Within LAK on r2SCAN geometries, an O atom (bonded to 2 In and 1 Ga; to 3 In without the defect; 2.90 Å from the defect) at an O vacancy (charge +2; the missing O was bonded to 2 In and 2 Zn; nearest metals Zn at 2.2 Å, In at 2.2 Å, Zn at 2.6 Å, In at 2.6 Å and Ga at 3.3 Å) in amorphous In-Ga-Zn oxide (In:Ga:Zn = 5:1:6) (remark: such values missed their lab check; a learned potential made the glass) is found to have a C_Q(¹⁷O) of 5.19 MHz.